An In atom (bonded to 5 O at 2.04 to 2.27 Å) in amorphous InGaZnO4 (cooled at 3 K/ps) (defect-free, quenched sample 1) was studied in HSE06 on r2SCAN geometries (remark: such values missed their lab check, which had only other elements; a learned potential made the glass), where its ¹¹⁵In NMR quadrupolar coupling parameter C_Q equals 200 MHz.

Within HSE06 on r2SCAN geometries, an In atom (bonded to 5 O; 3.09 Å from the defect) at interstitial H (charge -1; as a hydroxyl; nearest metals In at 2.5 Å, In at 2.8 Å, In at 2.8 Å, In at 3.1 Å and In at 3.4 Å) in amorphous In-Zn oxide (In:Zn = 2:1) (remark: such values missed their lab check, which had only other elements; a learned potential made the glass; metals trap two of the electrons, and in HSE06 such forms are almost never as stable as charge +1; includes a lasting rearrangement of the glass) is found to have a ¹¹⁵In NMR quadrupolar coupling parameter C_Q of -195 MHz.